Relaxed structures from a DFT study of C on B's site next to Mg on B's site in BN (F-43m)

They can include metastable forms, forms that only their symmetry keeps from distorting, and reference structures, such as a clean host or a free molecule. Many lattices were held, and may come from another functional. Learned potentials proposed many of the starting structures, and made any amorphous part.

A supercell with the defect (46 B, 1 C, 1 Mg and 48 N atoms, charge -2), relaxed in r2SCAN:
96
Lattice="7.2196 -3.6098 3.6098 7.2196 -1.8049 -5.4147 0 9.0245 -1.8049" pbc="T T T"
B 7.217 7.205 -7.208
N 8.124 4.51 -6.31
N 6.31 6.308 -6.304
B 7.22 1.786 -5.42
B 9.035 3.607 -5.429
B 7.21 5.427 -5.392
B 5.359 7.201 -5.399
N 4.411 6.396 -4.602
N 8.125 -0.919 -4.504
N 6.333 0.866 -4.524
N 9.93 0.895 -4.509
N 8.133 2.683 -4.54
N 11.732 2.706 -4.509
N 6.355 4.505 -4.453
N 9.933 4.524 -4.536
B 3.614 7.212 -3.657
B 9.03 -1.804 -3.604
B 7.205 -0.012 -3.627
B 10.835 0.001 -3.599
B 5.432 1.772 -3.64
B 9.018 1.806 -3.629
B 12.632 1.796 -3.593
B 7.263 3.565 -3.619
B 10.818 3.626 -3.629
Mg 3.636 3.686 -3.622
B 9.037 5.419 -3.608
C 5.879 5.133 -3.131
N 9.904 2.74 -2.774
N 8.124 -2.698 -2.701
N 11.738 -2.725 -2.737
N 6.307 -0.895 -2.72
N 9.934 -0.897 -2.708
N 13.573 -0.896 -2.725
N 4.504 0.897 -2.71
N 8.088 0.898 -2.748
N 11.732 0.902 -2.702
N 6.322 2.679 -2.706
N 8.171 4.481 -2.744
N 2.717 6.321 -2.716
N 6.338 6.441 -2.707
N 2.601 2.587 -2.572
N 4.715 4.637 -2.513
B 7.039 5.214 -2.002
B 12.632 -3.619 -1.817
B 7.222 -1.765 -1.812
B 10.862 -1.82 -1.82
B 5.404 0 -1.811
B 9.002 0.046 -1.829
B 12.643 -0.019 -1.809
B 3.569 1.775 -1.778
B 7.208 1.804 -1.814
B 10.792 1.882 -1.828
B 1.797 3.571 -1.788
B 9.028 3.629 -1.818
B 3.663 5.458 -1.795
B 1.814 7.217 -1.806
B 5.426 3.579 -1.718
N 9.773 1.066 -1.067
N 11.874 -1.039 -1.035
N 11.724 -4.492 -0.932
N 9.929 -2.703 -0.903
N 4.504 -0.891 -0.906
N 8.127 -0.885 -0.9
N 2.709 0.87 -0.858
N 6.317 0.901 -0.9
N 0.884 2.7 -0.871
N 4.504 2.677 -0.876
N 8.091 2.743 -0.905
N 2.732 4.51 -0.91
N 9.903 4.536 -0.905
N 4.526 6.352 -0.883
N 6.322 4.472 -0.831
B 10.816 -3.606 -0.006
B 5.411 -1.768 -0.006
B 3.604 -0.01 0.006
B 7.23 0.002 0
B 1.802 1.79 0.01
B 5.415 1.791 0.014
B 9.005 1.835 -0.045
B 3.612 3.603 0.006
B 7.223 3.618 0.023
B 5.429 5.409 0.014
B 8.994 -1.837 0.058
N 8.123 -2.717 0.945
N 2.712 -0.908 0.91
N 6.328 -0.896 0.903
N 4.52 0.894 0.914
N 8.134 0.902 0.894
N 6.322 2.696 0.915
N 8.126 4.502 0.924
B 8.999 -3.601 1.8
B 3.621 -1.798 1.799
B 7.235 -1.837 1.796
B 5.427 -0.002 1.802
B 7.236 1.797 1.798
N 6.321 -2.721 2.716

A supercell with the defect (46 B, 1 C, 1 Mg and 48 N atoms, charge -2), relaxed in HSE06:
96
Lattice="7.2196 -3.6098 3.6098 7.2196 -1.8049 -5.4147 0 9.0245 -1.8049" pbc="T T T"
B 7.217 7.205 -7.208
N 8.124 4.51 -6.309
N 6.31 6.309 -6.304
B 7.219 1.787 -5.419
B 9.035 3.607 -5.428
B 7.211 5.427 -5.391
B 5.359 7.204 -5.402
N 4.409 6.398 -4.605
N 8.125 -0.919 -4.505
N 6.333 0.866 -4.524
N 9.93 0.895 -4.509
N 8.132 2.684 -4.54
N 11.732 2.706 -4.509
N 9.933 4.524 -4.536
N 6.353 4.507 -4.45
B 3.612 7.214 -3.656
B 9.031 -1.804 -3.604
B 7.206 -0.013 -3.627
B 10.835 0.001 -3.599
B 5.433 1.771 -3.639
B 9.018 1.806 -3.63
B 12.632 1.797 -3.594
B 7.262 3.566 -3.616
B 10.818 3.627 -3.629
Mg 3.635 3.686 -3.624
B 9.038 5.419 -3.608
C 5.88 5.13 -3.136
N 9.903 2.741 -2.775
N 8.125 -2.698 -2.701
N 11.738 -2.725 -2.737
N 6.307 -0.896 -2.719
N 9.933 -0.897 -2.708
N 13.573 -0.895 -2.725
N 4.505 0.897 -2.71
N 8.087 0.898 -2.749
N 11.731 0.903 -2.702
N 6.321 2.679 -2.705
N 8.171 4.481 -2.744
N 2.716 6.321 -2.716
N 6.339 6.433 -2.707
N 2.599 2.586 -2.57
N 4.718 4.638 -2.512
B 7.036 5.212 -2.005
B 12.632 -3.618 -1.817
B 7.223 -1.767 -1.813
B 10.862 -1.821 -1.821
B 5.405 -0.001 -1.81
B 9 0.045 -1.831
B 12.645 -0.018 -1.809
B 3.571 1.773 -1.776
B 7.209 1.803 -1.813
B 10.79 1.883 -1.832
B 1.795 3.572 -1.786
B 9.028 3.628 -1.817
B 3.663 5.458 -1.794
B 1.814 7.217 -1.805
B 5.429 3.58 -1.719
N 9.77 1.069 -1.07
N 11.876 -1.041 -1.037
N 11.724 -4.491 -0.932
N 9.929 -2.702 -0.902
N 4.505 -0.892 -0.906
N 8.127 -0.886 -0.9
N 2.71 0.869 -0.857
N 6.317 0.9 -0.9
N 0.883 2.701 -0.871
N 4.504 2.677 -0.876
N 8.09 2.743 -0.905
N 2.731 4.51 -0.91
N 9.903 4.537 -0.904
N 4.526 6.352 -0.883
N 6.322 4.473 -0.832
B 10.816 -3.606 -0.005
B 5.412 -1.77 -0.006
B 3.605 -0.01 0.008
B 7.23 0.002 0
B 1.802 1.791 0.01
B 5.415 1.791 0.014
B 9.004 1.837 -0.044
B 3.613 3.603 0.005
B 7.223 3.619 0.023
B 5.428 5.41 0.013
B 8.993 -1.838 0.058
N 8.124 -2.716 0.947
N 2.713 -0.909 0.911
N 6.328 -0.896 0.903
N 4.52 0.894 0.914
N 8.134 0.903 0.894
N 6.322 2.697 0.915
N 8.126 4.502 0.925
B 9 -3.6 1.802
B 3.62 -1.799 1.799
B 7.236 -1.836 1.797
B 5.427 -0.002 1.803
B 7.237 1.798 1.798
N 6.321 -2.721 2.716

A supercell with the defect (46 B, 1 C, 1 Mg and 48 N atoms, charge -2), relaxed in PBEsol:
96
Lattice="7.2196 -3.6098 3.6098 7.2196 -1.8049 -5.4147 0 9.0245 -1.8049" pbc="T T T"
B 7.216 7.205 -7.208
N 8.123 4.509 -6.31
N 6.31 6.308 -6.306
B 7.217 1.787 -5.417
B 9.034 3.605 -5.427
B 7.21 5.424 -5.394
B 5.362 7.202 -5.401
N 4.415 6.391 -4.599
N 8.125 -0.92 -4.505
N 6.333 0.866 -4.523
N 9.929 0.893 -4.511
N 8.131 2.685 -4.538
N 11.731 2.704 -4.509
N 6.352 4.509 -4.454
N 9.933 4.523 -4.537
B 3.614 7.21 -3.653
B 9.031 -1.806 -3.604
B 7.205 -0.015 -3.627
B 10.834 0 -3.601
B 5.433 1.772 -3.636
B 9.017 1.805 -3.63
B 12.631 1.796 -3.595
B 7.256 3.576 -3.607
B 10.818 3.625 -3.629
Mg 3.634 3.686 -3.616
B 9.04 5.417 -3.609
C 5.872 5.134 -3.146
N 9.905 2.738 -2.774
N 8.125 -2.7 -2.702
N 11.738 -2.726 -2.737
N 6.307 -0.898 -2.72
N 9.933 -0.898 -2.708
N 13.573 -0.896 -2.725
N 4.506 0.896 -2.709
N 8.087 0.897 -2.749
N 11.731 0.902 -2.703
N 6.322 2.68 -2.704
N 8.175 4.487 -2.738
N 2.716 6.32 -2.716
N 6.346 6.429 -2.702
N 2.592 2.577 -2.571
N 4.722 4.641 -2.51
B 7.082 5.257 -1.955
B 12.631 -3.618 -1.816
B 7.224 -1.769 -1.813
B 10.861 -1.82 -1.82
B 5.406 -0.003 -1.81
B 9.002 0.042 -1.832
B 12.646 -0.014 -1.809
B 3.573 1.771 -1.777
B 7.21 1.802 -1.812
B 10.794 1.877 -1.832
B 1.794 3.571 -1.787
B 9.032 3.624 -1.818
B 3.659 5.455 -1.796
B 1.814 7.215 -1.804
B 5.437 3.584 -1.722
N 9.771 1.066 -1.071
N 11.876 -1.04 -1.036
N 11.725 -4.493 -0.931
N 9.931 -2.703 -0.903
N 4.505 -0.895 -0.906
N 8.129 -0.888 -0.901
N 2.707 0.866 -0.86
N 6.318 0.898 -0.9
N 0.881 2.697 -0.874
N 4.505 2.676 -0.878
N 8.091 2.742 -0.904
N 2.73 4.507 -0.912
N 9.906 4.533 -0.903
N 4.525 6.35 -0.883
N 6.326 4.477 -0.826
B 10.818 -3.608 -0.005
B 5.412 -1.772 -0.006
B 8.994 -1.84 0.048
B 3.604 -0.013 0.008
B 7.23 0.001 0
B 1.801 1.789 0.009
B 5.415 1.789 0.013
B 9.005 1.835 -0.043
B 3.612 3.602 0.004
B 7.222 3.616 0.026
B 5.426 5.408 0.015
N 8.11 -2.734 0.93
N 2.712 -0.91 0.911
N 6.329 -0.898 0.904
N 4.519 0.892 0.912
N 8.135 0.901 0.894
N 6.321 2.694 0.915
N 8.127 4.5 0.926
B 9.002 -3.609 1.803
B 3.62 -1.8 1.799
B 7.229 -1.836 1.798
B 5.426 -0.002 1.804
B 7.237 1.796 1.798
N 6.32 -2.72 2.716

A supercell with the defect (46 B, 1 C, 1 Mg and 48 N atoms, charge -2), relaxed in RPBE:
96
Lattice="7.2196 -3.6098 3.6098 7.2196 -1.8049 -5.4147 0 9.0245 -1.8049" pbc="T T T"
B 7.217 7.205 -7.208
N 8.124 4.509 -6.31
N 6.31 6.309 -6.305
B 7.217 1.787 -5.418
B 9.034 3.605 -5.428
B 7.21 5.425 -5.394
B 5.361 7.201 -5.4
N 4.418 6.389 -4.597
N 8.125 -0.92 -4.505
N 6.333 0.866 -4.523
N 9.929 0.894 -4.511
N 8.132 2.685 -4.539
N 11.731 2.705 -4.509
N 6.352 4.508 -4.458
N 9.933 4.523 -4.537
B 3.615 7.21 -3.654
B 9.03 -1.806 -3.604
B 7.205 -0.014 -3.627
B 10.834 0 -3.6
B 5.433 1.772 -3.637
B 9.017 1.805 -3.63
B 12.631 1.796 -3.595
B 7.257 3.574 -3.61
B 10.818 3.626 -3.629
Mg 3.634 3.686 -3.618
B 9.04 5.418 -3.609
C 5.877 5.133 -3.139
N 9.905 2.738 -2.774
N 8.125 -2.699 -2.702
N 11.738 -2.725 -2.737
N 6.307 -0.897 -2.72
N 9.933 -0.898 -2.707
N 13.573 -0.896 -2.725
N 4.505 0.897 -2.71
N 8.087 0.897 -2.749
N 11.731 0.902 -2.702
N 6.321 2.68 -2.704
N 8.175 4.485 -2.74
N 2.716 6.32 -2.716
N 6.343 6.437 -2.704
N 2.594 2.579 -2.572
N 4.717 4.641 -2.511
B 7.068 5.243 -1.97
B 12.631 -3.618 -1.816
B 7.224 -1.766 -1.814
B 10.861 -1.82 -1.82
B 5.406 -0.002 -1.81
B 9.002 0.043 -1.831
B 12.645 -0.015 -1.809
B 3.572 1.772 -1.777
B 7.21 1.803 -1.813
B 10.794 1.878 -1.83
B 1.794 3.571 -1.788
B 9.032 3.625 -1.817
B 3.659 5.456 -1.795
B 1.815 7.215 -1.805
B 5.434 3.583 -1.721
N 9.771 1.067 -1.07
N 11.876 -1.04 -1.036
N 11.725 -4.493 -0.93
N 9.93 -2.702 -0.903
N 4.504 -0.893 -0.906
N 8.129 -0.887 -0.901
N 2.707 0.867 -0.86
N 6.318 0.899 -0.9
N 0.881 2.697 -0.873
N 4.504 2.676 -0.878
N 8.091 2.742 -0.904
N 2.73 4.508 -0.912
N 9.906 4.533 -0.903
N 4.526 6.351 -0.882
N 6.324 4.475 -0.826
B 10.817 -3.608 -0.005
B 5.411 -1.769 -0.006
B 8.993 -1.84 0.05
B 3.604 -0.012 0.008
B 7.23 0.002 0
B 1.801 1.789 0.009
B 5.415 1.79 0.013
B 9.005 1.835 -0.043
B 3.612 3.602 0.004
B 7.222 3.617 0.026
B 5.427 5.409 0.015
N 8.111 -2.732 0.931
N 2.712 -0.91 0.911
N 6.329 -0.897 0.904
N 4.519 0.893 0.913
N 8.136 0.901 0.894
N 6.321 2.695 0.915
N 8.127 4.501 0.925
B 9.001 -3.607 1.802
B 3.62 -1.799 1.799
B 7.23 -1.836 1.797
B 5.426 -0.002 1.804
B 7.237 1.796 1.798
N 6.32 -2.72 2.716
